Simulation summary

Task: estimate the r2SCAN result for Mg1 O6 Pt1 Ta1 (P4₂nm).
Answer: elastic constant (C44) 55.7 GPa